gas-phase dissociation RuCp(SiH3)(CO)2⁺ → Ru(SiH3)(CO)2 + Cp⁺ by ωB97M-V//ωB97X-D3(BJ) (remark: not checked against measurements) => reaction energy for dissociation at 0 K 5.14 eV
rearranged RuH2F2⁺ → RuHF2⁺ + H (gas phase) by ωB97M-V//ωB97X-D3(BJ) (remark: not checked against measurements) => reaction energy for dissociation at 0 K 3.94 eV